First-principles data

Within r2SCAN+rVV10, the reaction La-O-H* + AlMe3 → La-O-AlMe2* + CH4 (next cycle's ligand exchange; following O-H* + LaCp3 → O-La(C5H5)2* + CpH and then O-La(C5H5)2* + H2O → O-La(C5H5)(OH)* + CpH and then O-La(C5H5)(OH)* + H2O → O-La(OH)2* + CpH; the grafted La is bonded to two O and two OH of the surface) on hydroxylated α-cristobalite SiO2(101) (single silanols, 4.9 OH/nm²) (periodic cell with a 1.63 nm² cross section) (remark: this method missed its lab check on barriers; the starting surface has a lower form) is found to have an Ea (from the adsorbed state) of 1.19 eV, a relative energy of the TS (separated reactants = 0) of -0.91 eV and a reverse barrier from the adsorbed products of 1.15 eV.